DFT results

tetragonal Sn2TaTi5 (space group I4/mmm, no. 139) was studied in DFT (r2SCAN), where its mean atomic volume equals 18.1 Å3/atom.